1. HfCuCsTe3(001) surface in Cmcm: r²SCAN+rVV10 surface formation energy 0.4 J/m2
2. Hg2Ag3Sc(10-1) surface in P2_1/m: r²SCAN surface formation energy 0.9 J/m2
3. Zn3HgO4(010) surface in Pmn2_1: r²SCAN surface formation energy 0.8 J/m2
4. CdTl2Te4(114) surface in I-4: r²SCAN+rVV10 surface formation energy 0.4 J/m2
5. CdCaS2(10-17) surface in R-3m: r²SCAN+rVV10 surface formation energy 0.8 J/m2
6. Nb2Ti3Sr4O15(01-18) surface in R-3m: r²SCAN surface formation energy 1.2 J/m2
7. CaHfTeO6 in Pna21, (110) surface: r²SCAN surface formation energy 1.3 J/m2
8. CdCsP(110) surface in Cmcm: r²SCAN surface formation energy 0.2 J/m2
9. W2TeSe3(11-20) surface in R3m: r²SCAN surface formation energy 0.9 J/m2
10. PdBa2H4(110) surface in Pnma: r²SCAN+rVV10 (remark: perhaps lowered by a distortion) surface formation energy 0.6 J/m2
11. Sn2Pd(001) surface in P4/mbm: r²SCAN surface formation energy 0.7 J/m2
12. AlGa4BeIr6(100) surface in P2_1: r²SCAN surface formation energy 1.9 J/m2
13. Al3BC(10-11) surface in P6_3/mmc: r²SCAN surface formation energy 1.9 J/m2
14. Sc4O3N2(001) surface in Cmcm: r²SCAN surface formation energy 1.1 J/m2
15. Ag2CdSnSe4 in Pc, (110) surface: r²SCAN+rVV10 surface formation energy 0.3 J/m2
16. KTaTe2 in P63/mmc, (0001) surface: r²SCAN+rVV10 surface formation energy 0.6 J/m2